DFT results

monoclinic Hf2N2O in C2/c, #15; GGA-PBEsol; energy relative to the P2/c order -28.00 meV/atom